Simulation summary

r²SCAN+rVV10 gives CuGa2Te4 (P-42m) a permittivity at 633 nm (ε1) of 7.7 and a permittivity at 633 nm (ε2) of 1.8.